First-principles data

formula; system; theory; remark; C_Q (e²qQ/h) of ²H [MHz]; EFG asymmetry parameter η
amorphous InGaZnO4; "H atom (neighbours In at 1.80 Å (which has 5 O), In at 2.25 Å (5 O), In at 2.35 Å (5 O); nearest O at 2.28 and 2.45 Å) at an O vacancy holding one H (charge -1; as H on metal; the missing O was bonded to 3 In and 1 Ga; nearest metals Ga at 1.5 Å, Zn at 1.9 Å, Ga at 2.2 Å, Zn at 3.2 Å and Ga at 3.3 Å)"; HSE06 on r²SCAN geometries; "such values missed their lab check, which had only other elements; a learned potential made the glass; metals trap two of the electrons, and in HSE06 such forms are almost never as stable as charge +1"; 0.042; 0.14